First-principles data

compound & case & method & remark & result \\
\hline
amorphous InGaZnO4 (cooled at 270 K/ps) & 96 O atoms, defect-free, quenched sample 7 & DFT-r2SCAN & not checked against measurements; a learned potential made the glass & average initial-state chemical shift in O 1s binding energy for the 3 atoms coordinated to 1 In and 2 Ga, with respect to the mean over all oxygen atoms 0.16 eV; avg. O 1s ΔBE vs. overall mean (initial state, 6 sites bonded to 1 In + 2 Ga + 1 Zn) 0.37 eV; avg. O 1s ΔBE vs. overall mean (initial state, 13 sites bonded to 1 In + 1 Ga + 1 Zn) -0.21 eV; avg. O 1s ΔBE vs. overall mean (initial state, 8 sites bonded to 1 In + 1 Ga + 2 Zn) 0.04 eV; average initial-state chemical shift in O 1s binding energy for the 5 atoms coordinated to 1 In and 3 Zn, with respect to the mean over all oxygen atoms -0.06 eV \\
α-cristobalite SiO₂(101) (4.9 single silanols per nm²) with adsorbed CN & coverage 0.61 per nm², intact & RPBE-D3//r2SCAN+rVV10 & the same calculation in r2SCAN+rVV10 missed its lab check; at best metastable, as a reacted form is lower in r2SCAN+rVV10 & binding energy to the surface (negative if bound) -0.49 eV \\
gas-phase reaction SiMe(NMe2)3 → SiHMe(NMe2)2 + MeN=CH2 & - & ωB97M-V//PBE0-D3(BJ) & not checked against measurements & one-step enthalpic barrier at 298 K 332.2 kJ/mol; single-step barrier height in Gibbs free energy at 298 K and 1 bar 336 kJ/mol; single-step barrier height in Gibbs free energy at 500 K and 1 bar 337 kJ/mol; single-step barrier height in Gibbs free energy at 700 K and 1 bar 338 kJ/mol \\
gas-phase dissociation TiCl2(NMe2)2 → TiCl2(NMe2) + NMe2 & - & PBE0-D3(BJ)//ωB97X-D3(BJ) & not checked against measurements & D_0 3.04 eV \\